Crystal; Space group; System; Functional; Remark; Result; measured
MoSeTe; P-6m2; (0001) plane strained biaxially by +2.25%, remaining dimensions unchanged; DFT-HSE06; -; computed E_g^dir 1.297 eV; -
SnHf3O8; P3m1; -; DFT-PBEsol; -; "lattice constant a 6.306 Å; length of lattice vector c 10.29 Å; ρ_calc 3.665 g/cc; mean nearest-neighbor separation 1.928 Å; minimum first-shell coordination distance d_min of Hf 1.923 Å; d_max from Hf to its first coordination shell 1.935 Å"; -
D03 Fe3Al; -; -; SCAN; -; net spin moment 1.83 μB/atom; saturation moment per atom 1.3 μB
post-perovskite NaMgF3; -; Cmc2₁ starting structure; PBEsol+D3; -; computed E_g^dir 6.702 eV; -
Y8O8STe3; P4/mmm; -; DFT-PBEsol; -; "lattice constant a 3.852 Å; length of lattice vector c 24.34 Å; ρ_calc 5.767 g/cc; mean nearest-neighbor separation 2.441 Å; minimum first-shell coordination distance d_min of S 3.269 Å; d_max from S to its first coordination shell 3.989 Å"; -
Ni2CuSn; Pm-3m; -; DFT-PBEsol; doubtful: it includes the strain energy of another functional's geometry; formation enthalpy -0.05 eV/atom; -
In3Ga2AlAs6; Cm; -; PBEsol+D3(BJ); doubtful: it includes the strain energy of another functional's geometry; formation enthalpy -0.20 eV/atom; -
NbWMoS6; Cm; (010) plane strained biaxially by +3%, remaining dimensions unchanged; r²SCAN+D3(BJ); -; "N(E) within ~0.2 eV of E_F 0.282 states/eV per atom; energy relative to the unstrained structure 13.30 meV per atom; average in-plane stress (tensile positive) 3.871 GPa"; -